Simulation summary

Q: What does r2SCAN give for Sr3Al2Si2 in Immm?
A: The formation enthalpy is -0.48 eV atom⁻¹.

Task: estimate the r2SCAN result for Hf2PdPt9 in P4/mmm.
Answer: formation enthalpy -0.79 eV atom⁻¹

Q: What does r²SCAN+rVV10 give for dashkovaite (C2H6MgO6)?
A: The formation enthalpy is -1.32 eV atom⁻¹.

Task: estimate the r2SCAN result for AsCsF6Rb2 in P21/c.
Answer: formation enthalpy -2.64 eV atom⁻¹

Task: estimate the r2SCAN result for BaO6TeU in P-31c.
Answer: formation enthalpy -2.51 eV atom⁻¹

Q: What does r2SCAN give for AuIn4NiSr2 in Amm2?
A: The formation enthalpy is -0.52 eV atom⁻¹.

Task: estimate the r²SCAN+U result for CeCl5Y in P21/m.
Answer: formation enthalpy -2.56 eV atom⁻¹

Q: What does r2SCAN give for Cs3F10ORe2 in I4/mmm?
A: The formation enthalpy is -2.69 eV atom⁻¹.